Computed values

* Nd2Zn2Ga3 (space group Cmcm): linear response in r2SCAN electron-phonon coupling parameter λel-ph 0.37